[r²SCAN] non-crystalline In–Ga–Zn oxide with [In]:[Ga]:[Zn] = 3:2:1, O atom (bonded to 3 In and 1 Ga; 3.96 Å from the defect) at an O vacancy (charge +2; the missing O was bonded to 3 In and 1 Zn; nearest metals In at 2.3 Å, In at 2.3 Å, Zn at 2.5 Å, In at 2.5 Å and Ga at 3.4 Å) (remark: such values missed their lab check; a learned potential made the glass; includes a lasting rearrangement of the glass): quadrupole coupling C_Q of ¹⁷O = -2.83 MHz, field-gradient asymmetry η = 0.52
[HSE06 on r²SCAN geometries] non-crystalline In–Ga–Zn oxide with [In]:[Ga]:[Zn] = 2:3:1, O atom (bonded to 2 In and 1 Ga at 1.84 to 2.12 Å), defect-free, quenched sample 8 (remark: such values missed their lab check; a learned potential made the glass): quadrupole coupling C_Q of ¹⁷O = 5.40 MHz